Computed values

diamond cubic Si, substitutional carbon atom paired with a substitutional zinc atom, charge 0, spin 1, about C3v symmetry, nucleus: Si with 4 Si at 2.36 Å, 5.95 Å from the atom with the most spin, mean of 6 alike | PBEsol on HSE06 geometries | spin density integrated over the atom's Voronoi cell 0.016 electrons
a-Al$_{2}$O$_{3}$ with an OH site density of 7.2 sites/nm², HfCl4 adsorbed on a full inhibitor layer of acetic acid (bound by AcOH + OH* → C2H3O2* + H2O; 5.4 per nm²), less one molecule per cell,, 1.11 nm² cell | r2SCAN+rVV10 (remark: not checked against measurements; includes a rearrangement of the surface; one patch of a glass that a learned potential made; the reference layer relaxed to a lower form; the slab has a lower form) | energy change on adsorption of the intact molecule (negative if bound) -1.74 eV